Calculated properties

At the r²SCAN+D3(BJ) level, trigonal Mg<sub>2</sub>Al<sub>2</sub>Se<sub>5</sub> (space group P-3m1) shows an electron band mass of 0.21 mₑ.
According to HSE, orthorhombic BaSrGe<sub>4</sub>O<sub>6</sub> (space group Amm2) has an electron band mass of 0.34 mₑ.